Calculated properties

OFR2 gives BaGeP2 (I-42d) a directionally averaged hole effective mass (harmonic mean) of 0.406 mₑ.

LDA gives CaZrAs2O8 (C2/m) (remark: doubtful) a directionally averaged hole effective mass (harmonic mean) of 2.371 mₑ.

LDA predicts that Na2TiF6 (P-31m) (remark: doubtful) has a directionally averaged hole effective mass (harmonic mean) of 2.357 mₑ.

PBEsol gives MgZrSe2 (P63/mmc) a directionally averaged hole effective mass (harmonic mean) of 0.348 mₑ, an isotropic shear modulus μ (Hill approximation) of 53.19 GPa, an E_VRH of 133.3 GPa, an elastic stiffness c11 of 144.2 GPa and an elastic stiffness c12 of 48.22 GPa.